| Crystal | Symmetry | Method | Result |
|---|---|---|---|
| Ba₅SrC₁₂O₁₂N₁₂ | R32 | r²SCAN+rVV10 | formation energy per atom -1.4 eV atom⁻¹ |
| K₄Al₃Si₃O₁₂Cl sodalite | - | DD-r²SCANH | calculated bandgap energy 9.0 eV |
| TiAs | P63/mmc | r2SCAN | calculated density 5.90 g/cm3; energy above the lowest-energy combination of other phases -156 meV atom⁻¹; cohesive energy Ec 4.84 eV atom⁻¹; electronic DOS g(EF) 0.47 per eV per atom |
| Cu2InGaO4 | R-3m | HSE06 | volume 12 Å³ per atom |